Calculations on the aluminum vacancy (V_Al) in CaTi2O4-type magnesium aluminum oxide with r2SCAN with HSE06 band edges yield a number of singly occupied orbitals in the -2 charge state of 1 and a number of singly occupied orbitals in the -3 charge state of 0.00.